Calculated properties

Zr3Ta2Al (Cmmm) was studied in HSE06 hybrid DFT (remark: doubtful: the cell and its end members may not have kept one structure), where its formation energy referenced to the Cmmm phases of Ta5Al and Zr5Al equals 86.50 meV/atom.